compound; symmetry; theory; mean distance between the O site and its first-shell neighbors [angstrom]
InAlTeO2; Cm, no. 8; rVV10; 1.797